Computed values

With PBE+D3, we obtain for rutile magnesium difluoride (uniaxially strained by -4.5% along [100], zero transverse strain) an energy difference ΔE with respect to the unstrained lattice of 10.87 meV/atom and a σ (uniaxial, tension positive) of -6.029 GPa.
Calculations on Ga4Mn [Im-3m] (+3.6% biaxial strain in (001), no Poisson relaxation) with MACE-MPA-0 (machine-learned potential) yield an energy difference ΔE with respect to the unstrained lattice of 23.17 meV/atom and an avg. in-plane stress (+ = tension) of 5.224 GPa.